According to r²SCAN, Ru substituting for Al at the Σ11 (113)[1-10] symmetric tilt grain boundary in L12 Al3Sc (1.81 solute atoms per nm²) (remark: the solute's site lies off the boundary plane) has a closest Ru-Al approach of 2.71 angstrom, a closest Ru-Sc approach of 2.90 angstrom, a QTAIM (Bader) atomic charge of the Ru solute of -2.39 e and an additional expansion perpendicular to the boundary plane vs. the clean boundary of -0.05 angstrom.